Computed values

## the gas-phase dissociation CF3OCF3 → CF3O + CF3, parent molecule: bis(trifluoromethyl) ether
CCSD(T)//ωB97X-D3(BJ) results
remark: not checked against measurements
energy required to break the bond at T = 0 K: 4.59 eV

## dissociation of WH2F3 into WH2F2 and F in the gas phase
CCSD(T)//ωB97X-D3(BJ) results
remark: not checked against measurements; a ground state's spin is unsure
energy required to break the bond at T = 0 K: 4.73 eV